Computed values

compound, symmetry, case, method, remark, result
Pt6NbAl8, Cm, middle pair, r²SCAN+SOC, doubtful: it includes the strain energy of another functional's geometry, defect–defect interaction energy (negative if attractive) -0.902 eV
tetragonal Fe4MnV5, P4/mmm, "(110)-oriented surface, film thickness 4.0 Å", r²SCAN, doubtful, E_surf 2.30 J/m²
rhombohedral MgTe, R3m, "substitutional P impurity at the Te site (site 3 of 3), 1 out of 12", mBJ, "doubtful: the moment doesn't fit the electron count, so bands are partly filled on this k-mesh", cell spin magnetic moment 0.828 μB; highest spin magnetic moment among all atomic sites 0.240 μB
1T-VS2, -, -, LDA, -, DOS within ~0.4 eV of EF 0.680 states/eV per atom; highest spin magnetic moment among all atomic sites 0.000 μB